Computed values

DFT (r2SCAN) run on PbBi2TeO8 (space group Cmmm) finished: mean Pb Bader volume = 15.8 Å³, mean Bi Bader volume = 17.3 Å³, mean Te Bader volume = 9.0 Å³, mean O Bader volume = 14.8 Å³
DFT (r2SCAN) run on Al₂Co₂Fe₂TiHf (space group P4̄m2) finished: mean Hf Bader volume = 12.2 Å³, mean Ti Bader volume = 9.1 Å³, mean Fe Bader volume = 16.4 Å³, mean Co Bader volume = 17.0 Å³, mean Al Bader volume = 6.5 Å³